First-principles data

According to non-SCC DFTB (tight binding), 4H-SiC (initially P63mc, polymorph 1) has an energy relative to the R3m structure of 2.17 meV/atom. At the DFT-PBE level, tetragonal InAlN2 (space group I-42d) shows an energy relative to the R3m structure of -96.49 meV/atom.